Q: What does r2SCAN+rVV10 give for Ge1 Lu4 Se3 [I4/mmm]?
A: The magnetic moment is 0.00 μB per atom.

Task: estimate the DFT (r2SCAN) result for interstitial He in Sc2GeN [P63/mmc].
Answer: binding energy of one added He atom -2.18 eV, volume that one added He atom takes up 9.0 Å³ and change of the cell's net moment with one He atom added 0.00 μB

Task: estimate the hybrid DFT (HSE06) result for B7 F56 In1 Sn16 [Cm].
Answer: computed band gap with spin-orbit coupling 4.65 eV

Q: What does DFT (r2SCAN) give for Mg1 Nb1 Pt2 [P4/mmm]?
A: The shear modulus is 97 GPa and the Young's modulus is 246 GPa.